Within DFT-LDA, Mg3Zn3S2Se2Te2 [P1] (remark: doubtful: it includes the strain energy of another functional's geometry) is found to have an E_form of -0.86 eV/atom.
MnFe2Pd [I4/mmm, no. 139] was studied in RPA@PBEsol (remark: not the ground state; doubtful: it includes the strain energy of another functional's geometry), where its E_form equals -0.01 eV/atom.
Within DFT-LDA, Cd3S2Se [Imm2, no. 44] is found to have an E_form of -0.62 eV/atom.
Fe2Rh6AlGa3 [I4mm, no. 107] was studied in DFT (PBEsol), where its E_form equals -0.55 eV/atom.
MgAg2SnS4 [P-42m] was studied in r²SCAN+D3(BJ), where its E_form equals -0.69 eV/atom.
Within OFR2, Sn2PtS6 [C2/m, no. 12] (remark: doubtful: it includes the strain energy of another functional's geometry) is found to have an E_form of -0.50 eV/atom.
ScAsS [P4/nmm] was studied in PBEsol+SOC (remark: doubtful: it includes the strain energy of another functional's geometry), where its E_form equals -1.41 eV/atom.
Within r²SCAN+SOC, BaMg2AgAl [I4mm] is found to have an E_form of -0.17 eV/atom.
Fr2Cu2TiTe4 [C222, no. 21] was studied in r2SCAN meta-GGA, where its E_form equals -0.84 eV/atom.
In3Ga3AlAs7 [R3m] was studied in PET-MAD-S 1.6 (machine-learned potential), where its E_form equals -0.41 eV/atom.
Hf2ZrN2 [R3m, no. 160] was studied in DFT (PBEsol), where its E_form equals -1.51 eV/atom.
Within TPSS, Sr2Ag2AsPO8 [Amm2, no. 38] (remark: doubtful: it includes the strain energy of another functional's geometry) is found to have an E_form of -1.88 eV/atom.